Calculated properties

cubic Ti$_2$PdAg (space group Fm$\bar{3}$m, no. 225) by r²SCAN -> magnetic moment per atom 0.63 μB/atom